Simulation summary

Formula  System  Method  Minimum S–W separation [Å]  Bader partial charge on the S solute [e]  Extra boundary-normal displacement of the grains compared with the clean boundary (positive = expansion) [Å]
S-decorated Σ3 (112)[1-10] coherent twin boundary of bcc W  substitutional at W site, 2.71 solute atoms/nm²  r²SCAN  2.45  -1.07  -0.08